Simulation summary

reactant complex (RC) of the oxidative addition CoCl₂(g) + SiH₂Cl₂(g) → CoH(SiHCl₂)Cl₂(g), quartet; PW6B95-D3(BJ)//ωB97X-D3(BJ) (remark: not checked against measurements); H_rel (298 K, separated reactants as zero): -39.0 kJ mol⁻¹
O_i near the HfO₂/GaN(0001) interface, 3.5 Å into the amorphous HfO2 from interface 1, the Ga face, (0001), of GaN against HfO2, bonded to 3 Hf + 1 O at charge 0, bonded to 4 Hf at charge -2, Fermi level at the VBM of GaN, against O2 molecules; r²SCAN (remark: one site in one model; includes a wider rearrangement of the stack; not converged with the cell's size; not checked against measurements); formation energy for a defect charge of 0: 0.83 eV; formation energy for a defect charge of -2: 1.14 eV
Si(OH)₃-H Si-H oxidation by H₂O₂ with NH₃, aqueous, 3 further explicit waters, etchant at 1 mol/L, its parts already together, multistep oxidation; ωB97M-V/C-PCM//B3LYP-D4 (remark: this method missed its lab check); complexation free energy at 25 °C (reactant complex minus separated reactants): 15.6 kJ mol⁻¹; ΔG‡(TS1) vs. separated reactants (Si–O formation, 25 °C): 51.5 kJ mol⁻¹; ΔG of the adduct intermediate with respect to the separate reactants at 25 °C: 33.2 kJ mol⁻¹; ΔG(separated reactants → product complex) at 25 °C: -416.5 kJ mol⁻¹
tungsten disilicide (#139), bound Cl–vacancy pair, with the vacancy on the W site,, Cl next to 5 Si, including the vacancy's formation, Cl taken from HCl with release of H2, removed W referred to the pure element; r²SCAN (remark: not checked against measurements; vacancy energies converge slowly with the cell's size in this crystal); solution energy E_sol excluding zero-point energy: 7.01 eV; dissolution energy including zero-point vibrational energy: 7.02 eV
(0001) face of beta-Si₃N₄ covered with 6.0 OH and 6.0 NH per nm², ordered monolayer of the silanetriol C11H24O3Si (O-H* + R-Si(OH)3 → O-Si(OH)2R* + H2O, R = undec-10-enyl); optB88-vdW on rev-vdW-DF2 geometries (remark: this kind of calculation missed its lab check; the silanes aren't cross-linked); surface density that minimises the energy per molecule, of the two values 2 and 4: 2.00 molecules/nm²
adsorbate cyclo[CH₂CH₂CH₂CH₂CH₂CH₂] on a RuAl(110) slab with Al and Ru both in the terminating layer; r2SCAN+rVV10//rev-vdW-DF2 (remark: the same calculation in rev-vdW-DF2 missed its lab check on binding energies; the slab's lower magnetic state isn't used); ΔG_ads (harmonic approximation, 200 °C, 10 Pa): 0.26 eV; ΔG_ads (harmonic approximation, 300 °C, 10 Pa): 0.50 eV; ΔG_ads (harmonic approximation, 400 °C, 10 Pa): 0.73 eV
alpha-quartz silicon dioxide (#154), complex of sulfur incorporated on the oxygen sublattice and sulfur incorporated on the oxygen sublattice, in its lowest form at each charge; r²SCAN (remark: depends on the cell's size; not checked against measurements); dε(+2/+1)/dP, referenced to the VBM: 79 meV/GPa; shift per unit pressure of the (+2/+1) trap depth measured from the conduction band edge, EC − ET: 14 meV/GPa
baddeleyite-type hafnia, complex of tungsten incorporated on the hafnium sublattice and silicon incorporated on the hafnium sublattice, net spin 2 μB at charge -2 and 1 μB at charge -3, in a metastable form at charge -2; HISS (remark: the pair isn't bound at some charges; such barriers missed their lab check, and real ones can be far lower); classical e⁻ capture barrier (CCD curve crossing, q_initial = -2): 0.05 eV; nonradiative electron capture barrier in the Marcus approximation, charge state -2 before capture: 0.05 eV
V–CMe3 bond dissociation in gas-phase V(CMe3)Cl₃, giving VCl₃ + CMe3; B2GP-PLYP-D3(BJ)//ωB97X-D3(BJ) (remark: not checked against measurements; spin-contaminated); dissociation energy at 0 K: 1.48 eV
calcium fluoride (#225), platinum in an interstitial position; HSE (remark: a lower state may be missing; a further charge may be stable; this method missed its lab check); lowest stable charge state: -2 e
underdense amorphous InGaZnO₄ of density 5.53 g/cm³, O atom (neighbours In at 2.05 Å (which has 5 O), In at 2.05 Å (4 O), In at 2.19 Å (6 O); 3.08 Å from the defect) at an O vacancy with one H 2.4 Å away (charge 0; as H on metal; the missing O was bonded to 2 In and 1 Zn; the metals nearest to the vacant site are In at 1.9 Å, In at 2.3 Å, Zn at 2.4 Å, In at 3.2 Å and Zn at 3.3 Å); HSE06 on r2SCAN geometries (remark: not checked against measurements; a learned potential made the glass; this form is never the stable one in HSE06); contact hyperfine parameter for O-17: -34.1 MHz; principal ¹⁷O HFCC (smallest in magnitude): -17.4 MHz; principal ¹⁷O hyperfine coupling constant of intermediate magnitude: -18.5 MHz; oxygen-17 principal hyperfine parameter A of largest magnitude: -66.3 MHz
amorphous In-Ga mixed oxide with a molar In-to-Ga ratio of 3:1, O atom (bonded to 4 In; 2.47 Å from the defect) at an O vacancy with one H 2.3 Å away (charge -1; as H on metal; the missing O was bonded to 3 In; the metals nearest to the vacant site are In at 1.3 Å, In at 2.0 Å, In at 2.5 Å, In at 3.7 Å and In at 3.8 Å); LAK on r2SCAN geometries (remark: such values missed their lab check; a learned potential made the glass; the structure isn't a minimum in HSE06; it may ionize in a larger cell; metals trap two of the electrons, and in HSE06 such forms are almost never as stable as charge +1); ¹⁷O C_Q: 2.35 MHz
Ca₂Pt₂Cd (#71); LAK (remark: not checked against measurements); resistivity–mean free path product for transport along a, constant-λ approximation: 11.6 ×10⁻¹⁶ Ω m²; ρλ along the b axis at constant λ: 13.9 ×10⁻¹⁶ Ω m²; c-axis ρ₀λ figure of merit in the constant-mean-free-path approximation: 21.8 ×10⁻¹⁶ Ω m²; directionally averaged resistivity–mean free path product, constant-λ approximation: 14.7 ×10⁻¹⁶ Ω m²
reaction Si₃H₈* + Cl* → SiH₃SiH₂SiH₂* + HCl* on Ni/Si-terminated NiSi(010) (axes b < a < c); r2SCAN+rVV10//rev-vdW-DF2 (remark: not checked against measurements; an adsorbate has partly split); reaction energy at infinite separation of the adsorbed species: 0.59 eV
the aqueous equilibrium [Rh(NH3)3(H2O)3]³⁺ + NH3 ⇌ [Rh(NH3)4(H2O)2]³⁺ + H2O; r2SCAN-D4/SMD//B3LYP-D4 with no outer waters (remark: the same calculation in ωB97M-V/SMD missed its lab check; the method's mean absolute error on like measurements is 10.1 log units); base-10 logarithm of the binding constant K at 25 °C: 11.3
gaseous ZnF(NH2), name: amidofluorozinc; G0W0@ωB97X-D3(BJ)//ωB97X-D3(BJ); EB of occupied level 1 (numbered from the HOMO, degenerate levels grouped): 10.1 eV
polar orthorhombic (Pca21) HfO₂ with Y on 6.25% of the cation sites and compensating vacancies on 1.56% of the O sites, (001) film at +3% biaxial strain, one quasi-random Hf30Y2O63 cell, uniform polarization reversal with oxygen crossing the cation planes, through Pbcm; GGA-PBEsol (remark: not checked against measurements); activation barrier for ferroelectric switching: 171.1 meV per formula unit; E_reversed − E_initial (dopants fixed in place): 4.2 meV per formula unit; Ps = ΔP/2 along the c axis: 72.5 μC/cm²
a-In–Ga–Zn–O with cation ratio In:Ga:Zn = 1:3:2, O atom (bonded to 2 Ga and 2 Zn; 3.40 Å from the defect) at an O vacancy holding two H (charge +2; as one H on metal and a hydroxyl; the missing O was bonded to 2 Ga and 2 Zn; nearest metals Zn at 1.5 Å, Ga at 1.9 Å, Zn at 2.2 Å, Ga at 2.3 Å and Ga at 3.3 Å); HSE06 on r2SCAN geometries (remark: such values missed their lab check; a learned potential made the glass); ¹⁷O C_Q: 2.37 MHz
4H-silicon carbide, platinum in an interstitial position, 4H polytype, charge -1, spin 1/2, about C1 symmetry, nucleus: Si with 4 C at 1.79 to 1.90 Å, 2.75 Å from the atom with the most spin; HSE (remark: the isotropic part lacks core polarization); smallest-magnitude principal value of the ²⁹Si hyperfine tensor: -39.2 MHz; ²⁹Si A-tensor principal component of second-largest magnitude: -39.6 MHz; largest-magnitude principal value of the ²⁹Si hyperfine tensor: -41.5 MHz
a-In–Ga–Zn–O with cation ratio In:Ga:Zn = 3:1:2, O atom (bonded to 2 In and 2 Zn; 3.08 Å from the defect) at interstitial H (charge -1; as H on metal; nearest metals Zn at 1.7 Å, In at 1.9 Å, In at 2.2 Å, In at 2.8 Å and In at 3.2 Å); LAK on r2SCAN geometries (remark: such values missed their lab check; a learned potential made the glass; usually not the lowest form at this charge); ¹⁷O C_Q: 1.64 MHz
amorphous Ga-Zn mixed oxide with a molar Ga-to-Zn ratio of 1:1, O atom (neighbours Ga at 1.82 Å (which has 4 O), Ga at 1.84 Å (4 O), Zn at 2.08 Å (4 O); 2.6 Å from the defect) at an O vacancy with one H 2.5 Å away (charge -1; as H on metal; the missing O was bonded to 1 Ga and 2 Zn; the metals nearest to the vacant site are Ga at 1.6 Å, Zn at 1.7 Å, Zn at 2.2 Å, Ga at 2.9 Å and Ga at 3.3 Å); r²SCAN (remark: such values missed their lab check; a learned potential made the glass; metals trap two of the electrons); ¹⁷O C_Q: 5.68 MHz; electric field gradient asymmetry parameter: 0.14
adsorbate-free Cu(100), band of the rock of CH3 bonded to Si (the higher in wavenumber of 2 such; 3 modes per cell) at the reacting site after the step SiMe3(NMe2) → SiMe3* + NMe2*, 1.0 nm² cell; r2SCAN+rVV10 (remark: such values missed their lab check in r2SCAN+rVV10; the product may have lower forms); harmonic vibrational frequency of the band's lowest mode: 825 cm⁻¹; upper end of the band's harmonic frequency range: 842 cm⁻¹
zinc-blende gallium(III) arsenide, complex of a vacant arsenic site and oxygen incorporated on the arsenic sublattice, net spin 1 μB at charge +1 and 0 μB at charge 0, in a metastable form at charge +1; DD-r2SCAN (remark: one charge is never the lowest (negative U)); trap level Et − Ev (+/0): 0.39 eV; donor ionization energy (+/0): 0.95 eV
Si₂H₆* on Si-terminated NiSi₂(111) precovered with 15.6 Si*/nm², 1.15 nm² cell; rev-vdW-DF2; Si-H bond length of the adsorbed species: 1.50 Å; d(Si–Si) in the adsorbate: 2.36 Å
GaN (space group P63mc) with 1.39% Sn occupancy of the N sites (6.1×10²⁰ Sn atoms per cm³), periodic array of neutral dopants, at the undoped r2SCAN lattice, no spin-orbit coupling; LAK on r2SCAN geometries (remark: not checked against measurements); theoretical average energy above Ev of the dopant-induced gap band in the majority-spin channel: 1.23 eV; theoretical minimum energy E_min of the impurity-derived majority-spin gap states (vs. VBM): 1.14 eV; theoretical energy above Ev of the top of the majority-spin impurity band in the band gap: 1.29 eV; occupancy of the majority-spin in-gap impurity band: 100 %; Sn contribution to the majority-spin impurity band in the band gap: 34 %; in-gap IB weight on the NN atoms of Sn (majority spin, ↑): 22 %
Ce-doped rutile GeO₂ (P42/mnm) with 6.25% of the Ge sites substituted (2.2×10²¹ cm⁻³), periodic array of neutral dopants, at the undoped r2SCAN lattice, site symmetry mmm, no spin-orbit coupling; TASK on r2SCAN geometries (remark: not checked against measurements; another form is close in energy, and other methods may prefer it); relative conduction band velocity at EF assuming one electron per dopant (doped over undoped, with the dopant-array band-folding correction): 1.02; spectral weight of the unfolded conduction band at the level corresponding to one electron per dopant: 83 %; cerium admixture in the conduction band at the level reached if each dopant gave one electron: 1.2 %; wavefunction weight of the undoped conduction band on the replaced atom, at the nominal Fermi level for one electron per impurity atom: 3.5 %
the first intermediate in the aqueous cleavage of the Ga-P bond of Ga(OH)2(H2O)-PH2 (a cluster model of GaP) by H3PO4, 2 further explicit waters, etchant at 1 mol/L, a path on which the metal first binds the new group; at this point: with the bond whole and a new group other than water on the metal; ωB97M-V/SMD//B3LYP-D4; Ga-P Wiberg bond order (bond to the leaving group): 0.98; IAO charge on the central Ga atom: 1.11 e; IAO charge on the leaving P: -0.19 e
cubic diamond (carbon), complex of a substitutional boron atom and a substitutional aluminum atom, charge +1, nearly C3v symmetry, local vibrational mode: the 2nd highest of 2; r²SCAN; fraction of the mode's kinetic energy localized on the defect's B atom: 0.28; greater of the fractional contributions to the mode kinetic energy from the 2 C neighbours 1.52 Å away from the B of the defect: 0.24; squared amplitude of the normalised mass-weighted eigenvector on a C atom 1.52 Å from the defect B, smaller of 2 such values: 0.17; vibration angle of the defect's B atom from a ⟨110⟩ direction: 12 °
non-crystalline WO₃, one He atom, at one cell's lowest site, centred 3.01 Å from the nearest atom of the undisturbed glass, closest contact He to O 3.02 Å, at rest; r2SCAN+rVV10 (remark: a learned potential made the glass; its cells are open ones, with large voids); maximum guest harmonic frequency in the frozen-host approximation: 80 cm⁻¹
hydroxylated anatase TiO2(001), with 4.7 terminal OH per nm², surface O atom (bonded to Ti, and to Si of the adsorbate; accepting an H bond from O; 0.1 Å above the adsorbate-free surface's top heavy atom) beside the adsorbed product of the step O-H* + SiH2Cl2 → O-SiH2Cl* + HCl, coverage 0.78 per nm²; r2SCAN ΔSCF on r2SCAN+rVV10 geometries (remark: its lab check passed, but had no case like this; the real surface's full reconstruction is left out; the product may have lower forms); O 1s binding energy (referenced to the vacuum level of the adsorbate-free surface, calibrated to one measured line): 536.67 eV; O 1s BE shift from the substrate signal: 1.02 eV; initial-state O 1s chemical shift referenced to the substrate signal: 0.02 eV; final-state (screening) contribution to the O 1s binding energy shift from the substrate line: 1.00 eV
surface reaction SiH(CH₃)₃(ads) → Si(CH₃)₃(ads) + H(ads) on Cp-covered Mo(110) (2.3 Cp nm⁻²), 1.75 nm² cell; harmonic transition-state theory on RPBE//rev-vdW-DF2 (remark: any barrier to entering the layer is left out; may be too fast, as any rise to the separated fragments isn't counted); log10 γ (reaction probability per gas-phase collision with the surface, no blocking by the layer, 300 °C): -12.0
CoSi (P213), free-standing 1.86 nm thick (110) film, 36 atomic layers, both faces Si-terminated and cut 0.58 Å above the next Co/Si layer; r²SCAN (remark: magnetic here, unlike the bulk, perhaps spuriously); geometry-optimised interlayer separation (layers 1 and 2 from the top): 0.588 Å; geometry-optimised interlayer separation (layers 2 and 3 from the top): 0.637 Å; geometry-optimised interlayer separation (layers 3 and 4 from the top): 0.185 Å